Simulation summary

Formula  Space group  System  Functional  Remark  Surface energy [J/m²]
palladium tin antimonide (Pd8SnSb2)  #12  (110) surface, 7.8 Å thick film  PBEsol  -  1.4
nickel copper antimonide (Ni2CuSb)  #225  (110) surface, 8.3 Å thick film  r²SCAN  -  1.0
scandium niobium boride (ScNb2B6)  #191  (10-10) surface, 18.6 Å thick film  r²SCAN  -  3.6
intermetallic Ca4Mg3(11-20) slab  #148  14.9 Å thick film  LDA  doubtful: it includes the strain energy of another functional's geometry  0.7
intermetallic AgAuPdSn(110) slab  #216  9.2 Å thick film  BEEF-vdW  doubtful: it includes the strain energy of another functional's geometry  0.6
intermetallic Mg2Ga(10-10) slab  #189  9.4 Å thick film  vdW-DF2  doubtful: it includes the strain energy of another functional's geometry  0.5
YAuSi  P63mc  (11-20) surface, 8.5 Å film  PET-OMAD-S (machine-learned potential)  -  1.5
LaLuO3  R-3  (0001) surface, 10.2 Å film  r²SCAN  -  1.0
scandium iron carbide (Sc3FeC4)  #71  (010) surface, 4.3 Å thick film  HSE06  doubtful: it includes the strain energy of another functional's geometry  2.5
intermetallic Ca2LaIr(100) slab  #62  7.5 Å thick film  vdW-DF-cx  -  1.0
L12 Pd3Mn(111) slab  #221  8.9 Å thick film  PBEsol  -  1.7
manganese cobalt oxide (MnCoO4)  #74  (110) surface, 4.0 Å thick film  MACE-MPA-0 (machine-learned potential)  -  0.8